{"formula": "Pd7Pb", "sg": "Fm-3m, No. 225", "case": "at the lattice parameters of Ag7Pb", "xc": "r2SCAN", "bulk modulus B0 [GPa]": 58}
{"formula": "Cs2AgAuSe2", "sg": "P-6m2, No. 187", "xc": "WC", "bulk modulus B0 [GPa]": 34}
{"formula": "PtNiAl2", "sg": "I-4m2, No. 119", "xc": "LDA", "bulk modulus B0 [GPa]": 205}
{"formula": "Cd3ZnSTe3", "sg": "R3m, No. 160", "xc": "Stillinger-Weber (force field)", "bulk modulus B0 [GPa]": 49}